| Formula | Space group | System | Theory | Remark | Result |
|---|---|---|---|---|---|
| intermetallic Ag4Zn | No. 12 | copper-on-zinc substitution (CuZn), substitution level 1/7 | DFT-r2SCAN | - | DOS within ~0.4 eV of EF 0.255 states/eV per atom |
| (010)-oriented K5H3F2 surface | No. 12 | film thickness 5.8 Å | MS1 | doubtful: it includes the strain energy of another functional's geometry | surface energy 0.4 J/m² |
| intermetallic Ti2ZnAl3 | No. 194 | neutral titanium vacancy (VTi), 36-atom simulation cell | DFT-HSE06 | - | DOS within ~0.4 eV of EF 0.379 states/eV per atom |
| intermetallic Ba3Au | No. 166 | - | DFT-r2SCAN | - | mean atomic volume 55 Å³/atom |
| Ta3W4Mo2 | P-3m1 | (0001) surface, 16.5 Å film | DFT-HSE06 | doubtful: it includes the strain energy of another functional's geometry | surface energy 3.7 J/m² |
| lead tin sulfide Pb2SnS3 | No. 44 | (010) face, film thickness 8.8 Å | PET-OMat-S (machine-learned potential) | - | surface energy 0.2 J/m² |
| Pd2GeSi | P21 | (100) surface, 9.8 Å film | BLYP | - | work function 4.1 eV |
| intermetallic Fe2PtPdNi2 | No. 123 | - | DFT-PBEsol | - | mean atomic volume 12 Å³/atom |
| yttrium zinc oxide YZn2O6 | No. 162 | - | DFT-r2SCAN | - | ΔEf -1.1 eV/atom |
| intermetallic Y2CoIn8 | No. 65 | hafnium-on-yttrium substitution (HfY), substitution level 1/6 | DFT-r2SCAN | - | substitutional energy 1.6 eV |
| CaMgY2 | P4/mmm | (110) surface, 7.9 Å film | WC | doubtful: it includes the strain energy of another functional's geometry | surface energy 1.0 J/m² |
| IrCuAl2 | Fm-3m | Zn substituting for Al, 1 in 16 | r²SCAN+SOC | - | DOS within ~0.4 eV of EF 0.357 states/eV per atom |
| (110)-oriented intermetallic ZrNb4Mn5 surface | No. 123 | film thickness 4.3 Å | DFT-PBEsol | - | mean nearest-neighbor separation 2.447 angstrom; slab thickness between the outermost nuclei 2.464 angstrom; separation of the closest pair of atoms 2.400 angstrom |
| (100)-oriented intermetallic La3CoBi surface | No. 140 | film thickness 7.4 Å | DFT-r2SCAN | - | mean nearest-neighbor separation 2.697 angstrom; slab thickness between the outermost nuclei 6.334 angstrom; separation of the closest pair of atoms 2.239 angstrom |
| strontium gold silicide SrAuSi | No. 156 | neutral silicon vacancy (VSi), 54-atom simulation cell, with respect to the elemental phases | vdW-DF3-opt1 | doubtful: it includes the strain energy of another functional's geometry | formation energy 1.2 eV |
| KTlTe2 | I4/mcm | Sb substituting for Te, 1 in 16 | r²SCAN+D4 | - | substitutional energy 1.5 eV |